Simulation summary

Task: estimate the HSE06-D3(BJ) on r2SCAN+rVV10 geometries result for a bilayer of α-In2Se3-type Ga2Se3 (fourfold side down) on α-In2Se3-type Ga2Se3 (fourfold side up) in AcBbA CbBaC stacking (stacking notation starts at the bottom, capitals mark anions) (remark: not checked against measurements; sensitive to the layer spacing, which this method didn't relax).
Answer: energy relative to AcBbA BaAcB stacking -5.69 meV per unit cell